* reaction SiH2OCH3* → SiHOCH3* + H* on Si-terminated ZrSi2(021) (axes c < a < b): rev-vdW-DF2 (remark: not checked against measurements) surface reaction energy ΔE, each adsorbate in its own cell -0.09 eV
* copper in Fm$\bar{3}$m, pair of substitutional magnesium (replacing copper) and interstitial carbon atoms, 108-site supercell, 3.03 Å apart, sharing 3 host neighbours, C beside 6 Cu: RPBE on rescaled r²SCAN geometries (remark: not checked against measurements) binding energy E$_b$ (positive values indicate an attractive interaction) 0.117 eV
* amorphous SiO$_2$ with a surface OH density of 4.1 nm⁻², O atom (in a molecule with no bond to the surface; bonded to C; accepting 2 H bonds from O) of intact adsorbed benzaldehyde, coverage 0.69 per nm²: HSE06 ΔSCF on r²SCAN+rVV10 geometries (remark: not checked against measurements; one small patch, and a learned potential made the glass; the surface is metastable, as it has a lower form; at best metastable, as a reacted form is lower) core-level O 1s binding-energy shift (relative to O bonded to C in gaseous benzaldehyde) 0.59 eV
* 8-formula-unit anatase TiO$_2$ cell containing 1 substitutional Er_Ti and 1 interstitial H_i, lowest arrangement found, stress-free, space group Cm, the ideal anatase cell's axes a ≤ b, single domain at 0 K and fixed strain: r²SCAN+rVV10 with PBEsol's Born charges and ε∞ (remark: this method missed its lab check; functionals disagree over twofold along one direction; functionals disagree on whether it's polar; the cell is polar, so this may be a frozen ferroelectric's response) lowest principal static dielectric constant 23.1, intermediate principal static dielectric constant 44.1, ε$_{static}$ (largest eigenvalue) 109
* InGaZnO$_4$ quenched into the amorphous state at 270 K ps⁻¹, H atom (neighbours Zn at 1.66 Å (which has 4 O), In at 1.93 Å (5 O); nearest O at 2.39 and 2.48 Å) at an O vacancy holding one H (charge -1; as H on metal; the missing O was bonded to 1 In, 1 Ga and 1 Zn; nearest metals Zn at 1.6 Å, In at 2.0 Å, Ga at 2.5 Å, Zn at 3.1 Å and Zn at 3.5 Å): LAK on r²SCAN geometries (remark: such values missed their lab check, which had only other elements; a learned potential made the glass; it may ionize in a larger cell; metals trap two of the electrons, and in HSE06 such forms are almost never as stable as charge +1; includes a lasting rearrangement of the glass) ²H quadrupole coupling C_Q (eQV_zz/h) -0.040 MHz, quadrupolar asymmetry 0.59
* Mg/Hf co-doped rocksalt AlN with 8.33% Mg and 8.33% Hf on the cation sites, stress-free, one quasi-random Al40Mg4Hf4N48 cell: r²SCAN+rVV10 ECN of Al 5.9, average bond length of Al 2.038 Å, ECN of Hf 5.9, average bond length of Hf 2.128 Å, ECN of Mg 5.9, average bond length of Mg 2.125 Å
* amorphous Al$_2$O$_3$ with a surface OH density of 7.2 nm⁻², surface O atom (bonded to 3 Al; accepting an H bond from O; 2.9 Å below the adsorbate-free surface's top heavy atom) beside reacted SiCl2 (turned into Cl2HOSi (with OH from the slab, on Al)), coverage 0.90 per nm²: HSE06 ΔSCF on r²SCAN+rVV10 geometries (remark: its lab check passed, but had no case like this; one small patch, and a learned potential made the glass; the surface is metastable, as it has a lower form; other products may be lower) binding energy E$_b$ of the oxygen 1s level with respect to the vacuum level of the surface without adsorbates (calibrated to one measured line) 535.78 eV, O 1s core-level shift with respect to the substrate line -0.21 eV
* TiSi$_2$(001) (Strukturbericht C54, clean surface), surface Ti atom (bonded to 8 Si, and to F of the adsorbate; level with the adsorbate-free surface's top heavy atom) beside intact adsorbed CHF3, coverage 0.64 per nm²: r²SCAN ΔSCF on r²SCAN+rVV10 geometries (remark: its lab check passed, but had no case like this; the thin slab distorts; the surface is metastable, as it has a lower form) Ti 2p3/2 core-level shift with respect to the substrate line 0.56 eV, initial-state Ti 2p3/2 chemical shift referenced to the substrate signal 0.94 eV, relaxation contribution to the Ti 2p3/2 chemical shift with respect to the substrate peak -0.38 eV
* aqueous cleavage of the In-O bond of In(OH)2(H2O)-OSn(OH)3 (a cluster model of an oxide of In, Ga, Zn or Sn, such as IGZO or ITO) by HF, 3 further explicit waters, etchant at 1 mol/L, a path on which the metal first binds the new group: ωB97M-V/C-PCM//B3LYP-D4 (remark: this method missed its lab check; the metal has fewer neighbors than in many solids, so may react far more easily than its film; the metal may hold too few waters; ωB97M-V's barriers on metals are below measured ones; forms with a further bridge, which can be much lower, were left out) Gibbs energy of activation at 25 °C taken as the largest increase from the reactants or any preceding minimum 58.8 kJ/mol, log10 of the pseudo-first-order Eyring rate constant per bond in s⁻¹ at 25 °C and 1 mol/L etchant 2.5
* gaseous TaOBr⁻, doublet, anion of: bromooxotantalum: ωB97X-D3(BJ) ω$_{harm}$ (mode 1 of 3, numbered by increasing wavenumber) 90 cm-1, ω$_{harm}$ (mode 2 of 3, numbered by increasing wavenumber) 213 cm-1, ω$_{harm}$ (mode 3 of 3, numbered by increasing wavenumber) 970 cm-1
* B11 TiCu: r²SCAN (remark: not checked against measurements) ρλ along the a axis at constant λ 9.80 ×10⁻¹⁶ Ω m², resistivity–mean free path product for transport along c, constant-λ approximation 16.0 ×10⁻¹⁶ Ω m², directionally averaged resistivity–mean free path product, constant-λ approximation 11.3 ×10⁻¹⁶ Ω m²
* amorphous Ga$_2$O$_3$ with one O atom replaced by F, at an O site originally bonded to Ga at 1.83 Å, Ga at 1.93 Å, Ga at 1.95 Å, Fermi level at the conduction band minimum, against ½F2 and ½O2: DD-PBE0 (remark: a learned potential made the glass; not checked against measurements; one site in one model) energy required to form the defect in charge state +1 0.84 eV, energy required to form the defect in charge state -1 0.48 eV